orthorhombic Hf0.5Zr0.5O2(100)/amorphous SiO2 stack, Zr atom (bonded to 6 O at 1.99 to 2.20 Å; 2.4 Å from the defect's centre; 3.8 Å into the orthorhombic Hf0.5Zr0.5O2 from the interface) at an O vacancy (charge +2; 3.0 Å into the orthorhombic Hf0.5Zr0.5O2 from the interface) in a stack by hybrid DFT (HSE06) (remark: one small model of the interface; the alloy is an ordered stand-in) -> intrinsic-atomic-orbital (IAO) charge of Zr (ground state) 1.59 e